Simulation summary

Compound	Case	Method	Remark	Bond length O-O [Å]	Shortest bond length O-La [Å]	Longest bond length O-La [Å]
bare h-La$_2$O$_3$(0001)	surface O atom (bonded to O and 4 La; 2.2 Å below the adsorbate-free surface's top heavy atom) beside reacted ClF3 (split into ClF (on La) and 2 × F (on La)), adsorbate coverage of 0.83 per nm²	r2SCAN+rVV10	other products may be lower	1.48	2.60	2.86